When a free-standing (011) film of 8 cation layers cut from polar orthorhombic (Pca21) HfO2 (polar axis c, with 1 × (O replaced by N on the positive face and H⁺ added on the negative face) per 37 Å² cell) is calculated with r2SCAN+rVV10 (remark: not checked against measurements), the ECN of cation layer 1 from the P+ surface is 5.2, the ECN of cation layer 2 from the P+ surface is 6.6, the ECN of cation layer 3 from the P+ surface is 6.8, the ECN of cation layer 4 from the P+ surface is 6.7, the ECN of cation layer 5 from the P+ surface is 6.8 and the ECN of cation layer 6 from the P+ surface is 6.7.

When a vacuum-separated Hf₀.₅Zr₀.₅O₂ (001) slab containing 6 cation planes and constructed from the tetragonal structure (space group P42/nmc) (indexed on a 3.6 × 3.6 × 5.2 Å cell, Hf and Zr in alternate planes, with 2 × (O replaced by NH) on each face per 26 Å² cell) is calculated with r2SCAN+rVV10 (remark: not checked against measurements; it may have no barrier to the lower form; only metastable), the eff. coordination no., cation layer 1 from the surface, avg. of both faces is 5.0, the eff. coordination no., cation layer 2 from the surface, avg. of both faces is 6.3 and the eff. coordination no., cation layer 3 from the surface, avg. of both faces is 6.5.

We ran r2SCAN+rVV10 on a polar o-phase (Pca21) ZrO₂ (111) film with 8 layers of metal ions and vacuum on both sides (polar axis c, with 1 × (F⁻ added on the positive face and O replaced by F on the negative face) per 46 Å² cell) (remark: not checked against measurements) and found that its ECN of cation layer 1 from the P+ surface is 5.9, its ECN of cation layer 2 from the P+ surface is 6.7, its ECN of cation layer 3 from the P+ surface is 6.8, its ECN of cation layer 4 from the P+ surface is 6.8, its ECN of cation layer 5 from the P+ surface is 6.8 and its ECN of cation layer 6 from the P+ surface is 6.8.